Relaxed structures from a DFT study of PtAl2 (Fm-3m); fluorite-type structure, in compression along [100]

They can include metastable forms, forms that only their symmetry keeps from distorting, and reference structures, such as a clean host or a free molecule. Many lattices were held, and may come from another functional.

The crystal (PtAl2), relaxed in r2SCAN with its compressive strain held at 0.8% and its other strains free:
{"group": "I4/mmm", "cell": {"a": 4.184, "c": 5.852}, "sites": [["Al", "4d", 0, 0.5, 0.25], ["Pt", "2a", 0, 0, 0]]}

The crystal (PtAl2), relaxed in r2SCAN with its compressive strain held at 2% and its other strains free:
{"group": "I4/mmm", "cell": {"a": 4.203, "c": 5.781}, "sites": [["Al", "4d", 0, 0.5, 0.25], ["Pt", "2a", 0, 0, 0]]}

The crystal (PtAl2), relaxed in r2SCAN with its compressive strain held at 4% and its other strains free:
{"group": "I4/mmm", "cell": {"a": 4.236, "c": 5.663}, "sites": [["Al", "4d", 0, 0.5, 0.25], ["Pt", "2a", 0, 0, 0]]}

The crystal (PtAl2), relaxed in r2SCAN with its compressive strain held at 6% and its other strains free:
{"group": "I4/mmm", "cell": {"a": 4.267, "c": 5.545}, "sites": [["Al", "4d", 0, 0.5, 0.25], ["Pt", "2a", 0, 0, 0]]}

The crystal (PtAl2), relaxed in r2SCAN with its compressive strain held at 8% and its other strains free:
{"group": "I4/mmm", "cell": {"a": 4.297, "c": 5.427}, "sites": [["Al", "4d", 0, 0.5, 0.25], ["Pt", "2a", 0, 0, 0]]}

The crystal (PtAl2), relaxed in r2SCAN with its compressive strain held at 10% and its other strains free:
{"group": "I4/mmm", "cell": {"a": 4.329, "c": 5.309}, "sites": [["Al", "4d", 0, 0.5, 0.25], ["Pt", "2a", 0, 0, 0]]}

The crystal (PtAl2), relaxed in r2SCAN with its compressive strain held at 12% and its other strains free:
{"group": "I4/mmm", "cell": {"a": 4.362, "c": 5.191}, "sites": [["Al", "4d", 0, 0.5, 0.25], ["Pt", "2a", 0, 0, 0]]}

The crystal (PtAl2), relaxed in r2SCAN with its compressive strain held at 14% and its other strains free:
{"group": "I4/mmm", "cell": {"a": 4.393, "c": 5.073}, "sites": [["Al", "4d", 0, 0.5, 0.25], ["Pt", "2a", 0, 0, 0]]}

The crystal (PtAl2), relaxed in r2SCAN with its compressive strain held at 16% and its other strains free:
{"group": "I4/mmm", "cell": {"a": 4.427, "c": 4.955}, "sites": [["Al", "4d", 0, 0.5, 0.25], ["Pt", "2a", 0, 0, 0]]}

The crystal (PtAl2), relaxed in r2SCAN with its compressive strain held at 18% and its other strains free:
{"group": "I4/mmm", "cell": {"a": 4.464, "c": 4.837}, "sites": [["Al", "4d", 0, 0.5, 0.25], ["Pt", "2a", 0, 0, 0]]}

The crystal (PtAl2), relaxed in r2SCAN with its compressive strain held at 20% and its other strains free:
{"group": "I4/mmm", "cell": {"a": 4.506, "c": 4.719}, "sites": [["Al", "4d", 0, 0.5, 0.25], ["Pt", "2a", 0, 0, 0]]}

The crystal (PtAl2), relaxed in r2SCAN with its compressive strain held at 22% and its other strains free:
{"group": "I4/mmm", "cell": {"a": 4.539, "c": 4.601}, "sites": [["Al", "4d", 0, 0.5, 0.25], ["Pt", "2a", 0, 0, 0]]}

The crystal (PtAl2), relaxed in r2SCAN with its compressive strain held at 24% and its other strains free:
{"group": "I4/mmm", "cell": {"a": 4.575, "c": 4.483}, "sites": [["Al", "4d", 0, 0.5, 0.25], ["Pt", "2a", 0, 0, 0]]}

The crystal (PtAl2), relaxed in r2SCAN with its compressive strain held at 26% and its other strains free:
{"group": "I4/mmm", "cell": {"a": 4.607, "c": 4.365}, "sites": [["Al", "4d", 0, 0.5, 0.25], ["Pt", "2a", 0, 0, 0]]}

The crystal (PtAl2), relaxed in r2SCAN with its compressive strain held at 28% and its other strains free:
{"group": "I4/mmm", "cell": {"a": 4.639, "c": 4.247}, "sites": [["Al", "4d", 0, 0.5, 0.25], ["Pt", "2a", 0, 0, 0]]}

The crystal (PtAl2), relaxed in r2SCAN with its compressive strain held at 30% and its other strains free:
{"group": "I4/mmm", "cell": {"a": 4.677, "c": 4.129}, "sites": [["Al", "4d", 0, 0.5, 0.25], ["Pt", "2a", 0, 0, 0]]}

The crystal (PtAl2), relaxed in PBEsol with its compressive strain held at 0.8% and its other strains free:
{"group": "I4/mmm", "cell": {"a": 4.182, "c": 5.849}, "sites": [["Al", "4d", 0, 0.5, 0.25], ["Pt", "2a", 0, 0, 0]]}

The crystal (PtAl2), relaxed in PBEsol with its compressive strain held at 2% and its other strains free:
{"group": "I4/mmm", "cell": {"a": 4.201, "c": 5.778}, "sites": [["Al", "4d", 0, 0.5, 0.25], ["Pt", "2a", 0, 0, 0]]}

The crystal (PtAl2), relaxed in PBEsol with its compressive strain held at 4% and its other strains free:
{"group": "I4/mmm", "cell": {"a": 4.234, "c": 5.66}, "sites": [["Al", "4d", 0, 0.5, 0.25], ["Pt", "2a", 0, 0, 0]]}

The crystal (PtAl2), relaxed in PBEsol with its compressive strain held at 6% and its other strains free:
{"group": "I4/mmm", "cell": {"a": 4.265, "c": 5.542}, "sites": [["Al", "4d", 0, 0.5, 0.25], ["Pt", "2a", 0, 0, 0]]}

The crystal (PtAl2), relaxed in PBEsol with its compressive strain held at 8% and its other strains free:
{"group": "I4/mmm", "cell": {"a": 4.296, "c": 5.424}, "sites": [["Al", "4d", 0, 0.5, 0.25], ["Pt", "2a", 0, 0, 0]]}

The crystal (PtAl2), relaxed in PBEsol with its compressive strain held at 10% and its other strains free:
{"group": "I4/mmm", "cell": {"a": 4.328, "c": 5.307}, "sites": [["Al", "4d", 0, 0.5, 0.25], ["Pt", "2a", 0, 0, 0]]}

The crystal (PtAl2), relaxed in PBEsol with its compressive strain held at 12% and its other strains free:
{"group": "I4/mmm", "cell": {"a": 4.361, "c": 5.189}, "sites": [["Al", "4d", 0, 0.5, 0.25], ["Pt", "2a", 0, 0, 0]]}

The crystal (PtAl2), relaxed in PBEsol with its compressive strain held at 14% and its other strains free:
{"group": "I4/mmm", "cell": {"a": 4.392, "c": 5.071}, "sites": [["Al", "4d", 0, 0.5, 0.25], ["Pt", "2a", 0, 0, 0]]}

The crystal (PtAl2), relaxed in PBEsol with its compressive strain held at 16% and its other strains free:
{"group": "I4/mmm", "cell": {"a": 4.424, "c": 4.953}, "sites": [["Al", "4d", 0, 0.5, 0.25], ["Pt", "2a", 0, 0, 0]]}

The crystal (PtAl2), relaxed in PBEsol with its compressive strain held at 18% and its other strains free:
{"group": "I4/mmm", "cell": {"a": 4.462, "c": 4.835}, "sites": [["Al", "4d", 0, 0.5, 0.25], ["Pt", "2a", 0, 0, 0]]}

The crystal (PtAl2), relaxed in PBEsol with its compressive strain held at 20% and its other strains free:
{"group": "I4/mmm", "cell": {"a": 4.502, "c": 4.717}, "sites": [["Al", "4d", 0, 0.5, 0.25], ["Pt", "2a", 0, 0, 0]]}

The crystal (PtAl2), relaxed in PBEsol with its compressive strain held at 22% and its other strains free:
{"group": "I4/mmm", "cell": {"a": 4.535, "c": 4.599}, "sites": [["Al", "4d", 0, 0.5, 0.25], ["Pt", "2a", 0, 0, 0]]}

The crystal (PtAl2), relaxed in PBEsol with its compressive strain held at 24% and its other strains free:
{"group": "I4/mmm", "cell": {"a": 4.571, "c": 4.481}, "sites": [["Al", "4d", 0, 0.5, 0.25], ["Pt", "2a", 0, 0, 0]]}

The crystal (PtAl2), relaxed in PBEsol with its compressive strain held at 26% and its other strains free:
{"group": "I4/mmm", "cell": {"a": 4.601, "c": 4.363}, "sites": [["Al", "4d", 0, 0.5, 0.25], ["Pt", "2a", 0, 0, 0]]}

The crystal (PtAl2), relaxed in PBEsol with its compressive strain held at 28% and its other strains free:
{"group": "I4/mmm", "cell": {"a": 4.632, "c": 4.245}, "sites": [["Al", "4d", 0, 0.5, 0.25], ["Pt", "2a", 0, 0, 0]]}

The crystal (PtAl2), relaxed in PBEsol with its compressive strain held at 30% and its other strains free:
{"group": "I4/mmm", "cell": {"a": 4.669, "c": 4.127}, "sites": [["Al", "4d", 0, 0.5, 0.25], ["Pt", "2a", 0, 0, 0]]}

The crystal (PtAl2), relaxed in RPBE with its compressive strain held at 0.8% and its other strains free:
{"group": "I4/mmm", "cell": {"a": 4.239, "c": 5.929}, "sites": [["Al", "4d", 0, 0.5, 0.25], ["Pt", "2a", 0, 0, 0]]}

The crystal (PtAl2), relaxed in RPBE with its compressive strain held at 2% and its other strains free:
{"group": "I4/mmm", "cell": {"a": 4.259, "c": 5.857}, "sites": [["Al", "4d", 0, 0.5, 0.25], ["Pt", "2a", 0, 0, 0]]}

The crystal (PtAl2), relaxed in RPBE with its compressive strain held at 4% and its other strains free:
{"group": "I4/mmm", "cell": {"a": 4.293, "c": 5.738}, "sites": [["Al", "4d", 0, 0.5, 0.25], ["Pt", "2a", 0, 0, 0]]}

The crystal (PtAl2), relaxed in RPBE with its compressive strain held at 6% and its other strains free:
{"group": "I4/mmm", "cell": {"a": 4.325, "c": 5.618}, "sites": [["Al", "4d", 0, 0.5, 0.25], ["Pt", "2a", 0, 0, 0]]}

The crystal (PtAl2), relaxed in RPBE with its compressive strain held at 8% and its other strains free:
{"group": "I4/mmm", "cell": {"a": 4.356, "c": 5.499}, "sites": [["Al", "4d", 0, 0.5, 0.25], ["Pt", "2a", 0, 0, 0]]}

The crystal (PtAl2), relaxed in RPBE with its compressive strain held at 10% and its other strains free:
{"group": "I4/mmm", "cell": {"a": 4.389, "c": 5.379}, "sites": [["Al", "4d", 0, 0.5, 0.25], ["Pt", "2a", 0, 0, 0]]}

The crystal (PtAl2), relaxed in RPBE with its compressive strain held at 12% and its other strains free:
{"group": "I4/mmm", "cell": {"a": 4.423, "c": 5.26}, "sites": [["Al", "4d", 0, 0.5, 0.25], ["Pt", "2a", 0, 0, 0]]}

The crystal (PtAl2), relaxed in RPBE with its compressive strain held at 14% and its other strains free:
{"group": "I4/mmm", "cell": {"a": 4.457, "c": 5.14}, "sites": [["Al", "4d", 0, 0.5, 0.25], ["Pt", "2a", 0, 0, 0]]}

The crystal (PtAl2), relaxed in RPBE with its compressive strain held at 16% and its other strains free:
{"group": "I4/mmm", "cell": {"a": 4.489, "c": 5.021}, "sites": [["Al", "4d", 0, 0.5, 0.25], ["Pt", "2a", 0, 0, 0]]}

The crystal (PtAl2), relaxed in RPBE with its compressive strain held at 18% and its other strains free:
{"group": "I4/mmm", "cell": {"a": 4.529, "c": 4.901}, "sites": [["Al", "4d", 0, 0.5, 0.25], ["Pt", "2a", 0, 0, 0]]}

The crystal (PtAl2), relaxed in RPBE with its compressive strain held at 20% and its other strains free:
{"group": "I4/mmm", "cell": {"a": 4.569, "c": 4.782}, "sites": [["Al", "4d", 0, 0.5, 0.25], ["Pt", "2a", 0, 0, 0]]}

The crystal (PtAl2), relaxed in RPBE with its compressive strain held at 22% and its other strains free:
{"group": "I4/mmm", "cell": {"a": 4.605, "c": 4.662}, "sites": [["Al", "4d", 0, 0.5, 0.25], ["Pt", "2a", 0, 0, 0]]}

The crystal (PtAl2), relaxed in RPBE with its compressive strain held at 24% and its other strains free:
{"group": "I4/mmm", "cell": {"a": 4.643, "c": 4.543}, "sites": [["Al", "4d", 0, 0.5, 0.25], ["Pt", "2a", 0, 0, 0]]}

The crystal (PtAl2), relaxed in RPBE with its compressive strain held at 26% and its other strains free:
{"group": "I4/mmm", "cell": {"a": 4.674, "c": 4.423}, "sites": [["Al", "4d", 0, 0.5, 0.25], ["Pt", "2a", 0, 0, 0]]}

The crystal (PtAl2), relaxed in RPBE with its compressive strain held at 28% and its other strains free:
{"group": "I4/mmm", "cell": {"a": 4.709, "c": 4.303}, "sites": [["Al", "4d", 0, 0.5, 0.25], ["Pt", "2a", 0, 0, 0]]}

The crystal (PtAl2), relaxed in RPBE with its compressive strain held at 30% and its other strains free:
{"group": "I4/mmm", "cell": {"a": 4.746, "c": 4.184}, "sites": [["Al", "4d", 0, 0.5, 0.25], ["Pt", "2a", 0, 0, 0]]}
